Computed values

| Formula | Space group | System | Theory | Remark | Result | experimental value |
|---|---|---|---|---|---|---|
| WMoGeSi3 | P4mm | Pb replacing Mo (PbMo), sublattice concentration 1/4 | GGA-PBE | - | average DOS within approximately ±0.4 eV of the Fermi level 0.326 states/eV per atom | - |
| GaAl4P3As2 | Cm | neutral missing As atom (VAs) (next to 1 Al and 3 Ga), 30-atom simulation cell | GGA-PBEsol | doubtful | total magnetization of the cell 0.499 μB; maximum site-projected spin moment 0.058 μB | - |
| Sn5Ge11 | Pmm2 | As substituting for Ge (site 3 of 7), 4.55% As | GGA-PBEsol | - | average DOS within approximately ±0.4 eV of the Fermi level 0.129 states/eV per atom | - |
| Pb3Sn2S4Se | R3m | (11-20) surface, 8.5 Å film | r²SCAN | - | ionisation energy 4.63 eV | - |
| bismuth oxysulphide (Bi2O2S) | I4/mmm | (101) surface plane, film 10.9 angstroms in thickness | HSE06+D3(BJ) | - | calculated smallest valence-to-conduction band gap at the same k-point 2.450 eV | - |
| CoCuAl | F-43m | (110) surface, 3.9 Å film | GGA-PBEsol | - | net magnetization 0.24 Bohr magnetons per atom | - |
| (11-20) CaCd2As2 surface | P-3m1 | film 8.9 angstroms in thickness | GGA-PBE | - | ionisation energy 4.26 eV | - |
| Ti2N2O | Cc | - | MACE-MPA-0 (machine-learned potential) | - | lowest q = 0 optical phonon frequency ν_opt (minus sign if imaginary) 173.4 cm⁻¹ | - |
| YSc2AlN4 | R3m | - | LDA | - | isotropic shear modulus μ (Hill approximation) 141.7 GPa; E_VRH 349.6 GPa; single-crystal elastic constant C11 409.0 GPa; single-crystal elastic constant C12 134.1 GPa; single-crystal elastic constant C13 107.8 GPa; single-crystal elastic constant C33 451.7 GPa | - |
| (001) FeB-type titanium monosilicide surface | Pnma | film 10.0 angstroms in thickness | GGA-PBEsol | doubtful: it includes the strain energy of another functional's geometry | surface energy γ 2.70 J/m^2 | - |
| Ga3Al3P5As | P1 | neutral missing P atom (VP) (site 2 of 5), 24-atom supercell, referenced to the pure elements | MACE-MPA-0 (machine-learned potential) | - | defect formation energy 2.89 eV | - |
| (11-20) ordered Cd0.5Zn0.5S surface | R3m | film 6.0 angstroms in thickness | PBE0@PBE | - | electron affinity χ 3.36 eV | - |
| WMoS3Te | Pmn21 | sheet, 2 layers | HSE06@PBE | doubtful | ionisation energy 6.03 eV | - |
| diindium pentatelluride (In2Te5) | Cmc21 | 2D sheet, 2-layer | HSE06@PBE | - | electron affinity χ 3.87 eV | - |
| Cs2SiCl3F3 | Fmm2 | - | r2SCAN+rVV10 | doubtful: it includes the strain energy of another functional's geometry | ΔE_f -2.64 eV/atom | - |
| Hf5SnC6 | P-62m | - | GGA-PBE | - | volume per atom 15.0 Å^3/atom | - |
| BeZnS2 | R3m | (11-20) surface, 5.4 Å film | GGA-PBEsol | - | electron affinity χ 4.02 eV | - |
| (101) NaInTe2 surface | I4/mcm | film 5.4 angstroms in thickness | MACE-MPA-0 (machine-learned potential) | - | surface energy γ 0.17 J/m^2 | - |
| TaNi3 | Pmmn | - | PET-OMat-S (machine-learned potential) | - | ΔE_f -0.36 eV/atom | - |
| (110) Fe2NiNO surface | I4mm | film 4.0 angstroms in thickness | LDA | - | vacuum work function 4.71 eV | - |
| (010) Ga3As2Sb surface | Cc | film 10.7 angstroms in thickness | HSE06@PBE | - | electron affinity χ 3.65 eV | - |
| MgZnH4Se2O10 | P-1 | - | GGA-PBE | - | electron band mass 0.52 m0 | - |
| ordered Ga0.5Al0.5As | Cm | neutral missing As atom (VAs) (site 6 of 6), 36-atom simulation cell | LDA | - | calculated largest spacing between adjacent energy levels near the Fermi level 0.373 eV; calculated highest occupied to lowest unoccupied eigenvalue gap 0.000 eV | - |
| C14 HfAl2 | P63/mmc | Sc substituting for Hf, 1 in 12 | SCAN | doubtful: it includes the strain energy of another functional's geometry | substitutional energy 0.01 eV | - |
| (11-20) CoAgAs2 surface | P-3m1 | film 3.8 angstroms in thickness | GGA-PBE | - | mean nearest-neighbour distance 2.374 Å; separation of the film's two opposite outermost atomic planes 2.380 Å; smallest interatomic separation 2.281 Å | - |
| Al2NP | P3m1 | neutral P antisite on the Al site (PAl) (3-fold site), 36-atom simulation cell | GGA-PBE | doubtful | total magnetization of the cell 0.222 μB; maximum site-projected spin moment 0.058 μB | - |
| tantalum diarsenide (TaAs2) | C2/m | (100) surface plane, film 16.2 angstroms in thickness | GGA-PBEsol | - | vacuum work function 4.82 eV | - |
| (010) PdNiGeSi surface | Pmc21 | film 5.9 angstroms in thickness | r²SCAN | - | average DOS within approximately ±0.2 eV of the Fermi level 0.490 states/eV per atom | - |
| NiAs-type aluminium arsenide | P63/mmc | - | PBE+D3(BJ) | doubtful: it includes the strain energy of another functional's geometry | ΔE_f -0.26 eV/atom | AlAs (F-43m): formation enthalpy = -27.8 kcal/mol, or -0.603 eV/atom (298 K) |
| Ga6AsP4N | P1 | - | PET-MAD-S 1.6 (machine-learned potential) | - | ΔE_f -0.43 eV/atom | - |
| sodium iron arsenide (NaFeAs) | - | thin film exposing the (100) face, ~14 Å thick, indexed on the ordered crystal's axes, outermost As replaced by Pb | r2SCAN+rVV10 | doubtful: the cells may be in different spin or electronic states, so their differences needn't come from the stated change | vacuum work function 3.74 eV | - |
| CoAl | C2/m | (010) surface, 3.9 Å film | GGA-PBE | - | mean nearest-neighbour distance 2.404 Å; separation of the film's two opposite outermost atomic planes 2.388 Å; smallest interatomic separation 2.323 Å | - |